Simulation summary

1. NaLiSnAs2 (space group C2/m): r2SCAN+rVV10 me*[010] 0.046 mₑ, electron effective mass at 16° from [101] 0.11 mₑ, electron effective mass at 10° from [10−1] 0.30 mₑ
2. AgMnIrO6 (space group P-31c): r2SCAN meta-GGA average Mn spin magnetic moment within the atomic sphere 2.39 μB
3. ZrCoB4 (space group Pbam): r2SCAN meta-GGA C44 151 GPa, C55 156 GPa, C66 236 GPa
4. Y4Al4O11 (space group P1): r2SCAN meta-GGA ⟨q_Bader⟩(Y) 2.16 e, ⟨q_Bader⟩(Al) 2.31 e, ⟨q_Bader⟩(O) -1.62 e